{"compound": "bixbyite In2O3", "space_group": "Ia-3", "system": "Ca on In's site, charge 0, spin 1/2, on the In site with 6 O at a mean 2.18 Å, about C1 symmetry, nucleus: In with 6 O at 2.12 to 2.24 Å, 2.23 Å from the atom with the most spin", "method": "r2SCAN on HSE06 geometries", "remark": "a lower, rearranged state exists", "quadrupole coupling eQVzz/h of ¹¹⁵In [MHz]": 163, "net spin on the atom (in its Voronoi cell) [electrons]": -0.006}